Calculated properties

r2SCAN meta-GGA run on orthorhombic Au3 Ca2 Sr1 (Cmmm) finished: unscreened plasma energy of free electrons = 6.02 eV, least unscreened plasma energy over polarisations = 5.91 eV, lowest plasmon = 10.71 eV, plasmonic quality −ε1/ε2 at 633 nm = 1.2, sunlight absorbed by an opaque piece = 33 %, daylight through a 10 nm film = 63 %
r2SCAN meta-GGA run on cubic In1 Zr7 (Fm3̄m) finished: unscreened plasma energy of free electrons = 3.80 eV, lowest plasmon = 16.00 eV, plasmonic quality −ε1/ε2 at 633 nm = 0.42, sunlight absorbed by an opaque piece = 36 %, daylight through a 10 nm film = 29 %, mean interband ε2 from 800 to 2500 nm = 52
r2SCAN meta-GGA run on orthorhombic Ru3 W1 (Imm2) finished: unscreened plasma energy of free electrons = 6.50 eV, least unscreened plasma energy over polarisations = 6.03 eV, lowest plasmon = 10.85 eV, sunlight absorbed by an opaque piece = 31 %, daylight through a 10 nm film = 9 %, width of hyperbolic range = 0.00 eV
r2SCAN meta-GGA run on orthorhombic Ag5 Ga1 Mg2 (Pbam) finished: unscreened plasma energy of free electrons = 7.36 eV, least unscreened plasma energy over polarisations = 7.23 eV, lowest plasmon = 8.52 eV, plasmonic quality −ε1/ε2 at 633 nm = 1.2, sunlight absorbed by an opaque piece = 19 %, daylight through a 10 nm film = 27 %
r2SCAN meta-GGA run on Cr2IrC (R3m) finished: unscreened plasma energy of free electrons = 3.81 eV, lowest plasmon = 12.19 eV, sunlight absorbed by an opaque piece = 34 %, daylight through a 10 nm film = 9 %, mean interband ε2 from 800 to 2500 nm = 55
r2SCAN+rVV10 run on monoclinic P1 Pt1 Se4 (C2/m) finished: unscreened plasma energy of free electrons = 2.47 eV, least unscreened plasma energy over polarisations = 1.56 eV, lowest plasmon = 20.92 eV, sunlight absorbed by an opaque piece = 59 %, daylight through a 10 nm film = 31 %, width of hyperbolic range = 0.16 eV
r2SCAN meta-GGA run on rhombohedral Au7 Rb4 Sn2 (R3̄m) finished: unscreened plasma energy of free electrons = 2.43 eV, least unscreened plasma energy over polarisations = 2.14 eV, sunlight absorbed by an opaque piece = 58 %, daylight through a 10 nm film = 37 %, width of hyperbolic range = 0.00 eV, mean interband ε2 from 800 to 2500 nm = 12
r2SCAN meta-GGA run on BaSr2Ag3 (P4/mmm) finished: unscreened plasma energy of free electrons = 4.20 eV, least unscreened plasma energy over polarisations = 4.10 eV, lowest plasmon = 6.96 eV, sunlight absorbed by an opaque piece = 43 %, daylight through a 10 nm film = 41 %, width of hyperbolic range = 0.00 eV
r2SCAN meta-GGA run on CsCl-type LaAg (Pm3̄m) finished: unscreened plasma energy of free electrons = 5.06 eV, lowest plasmon = 10.74 eV, plasmonic quality −ε1/ε2 at 633 nm = 0.22, sunlight absorbed by an opaque piece = 42 %, daylight through a 10 nm film = 34 %, mean interband ε2 from 800 to 2500 nm = 22
r2SCAN+U+rVV10 run on tetragonal Br4 Cr1 Tl2 (I4/mmm) finished: unscreened plasma energy of free electrons = 1.72 eV, least unscreened plasma energy over polarisations = 0.12 eV, lowest plasmon = 1.16 eV, width of clear window above plasmon = 2.89 eV, sunlight absorbed by an opaque piece = 82 %, daylight through a 10 nm film = 88 %
r2SCAN meta-GGA run on CaMg4Ir (Pmma) finished: unscreened plasma energy of free electrons = 3.90 eV, least unscreened plasma energy over polarisations = 3.09 eV, lowest plasmon = 10.24 eV, plasmonic quality −ε1/ε2 at 633 nm = 0.85, sunlight absorbed by an opaque piece = 32 %, daylight through a 10 nm film = 39 %
r2SCAN meta-GGA run on rhombohedral Al2 Cu1 Zn1 (R3̄m) finished: unscreened plasma energy of free electrons = 7.91 eV, least unscreened plasma energy over polarisations = 5.98 eV, lowest plasmon = 15.43 eV, plasmonic quality −ε1/ε2 at 633 nm = 0.85, sunlight absorbed by an opaque piece = 20 %, daylight through a 10 nm film = 14 %